Computed values

At the PBEsol, with HSE06's band energies level, CdAs2 in Pna21 (carriers: holes) shows a p-type weighted mobility μp(md*/m0)^(3/2) of 190 cm² V⁻¹ s⁻¹, a τm (holes) of 21 fs, a thermopower magnitude at a hole density of 10¹⁸ cm⁻³ from the same model of 540 uV/K and a valence-band DOS mass m*_DOS based on HSE06 band energies of 2.41 m0. According to PBEsol, with HSE06's band energies, hexagonal gallium(II) sulfide has a p-type weighted mobility μp(md*/m0)^(3/2) of 75 cm² V⁻¹ s⁻¹ and an in-plane hole mobility (basal plane) of 19 cm² V⁻¹ s⁻¹. According to PBEsol, with HSE06's band energies, molybdenum disulphide in P63/mmc has a p-type weighted mobility μp(md*/m0)^(3/2) of 330 cm² V⁻¹ s⁻¹ and an in-plane hole mobility (basal plane) of 830 cm² V⁻¹ s⁻¹. At the PBEsol, with HSE06's band energies level, GaSe in P-6m2 shows a p-type weighted mobility μp(md*/m0)^(3/2) of 55 cm² V⁻¹ s⁻¹ and an in-plane hole mobility (basal plane) of 57 cm² V⁻¹ s⁻¹. At the PBEsol, with HSE06's band energies level, zirconium disulfide in P-3m1 shows a p-type weighted mobility μp(md*/m0)^(3/2) of 87 cm² V⁻¹ s⁻¹ and a μh ⊥ c (tetragonal, trigonal or hexagonal) of 14 cm² V⁻¹ s⁻¹.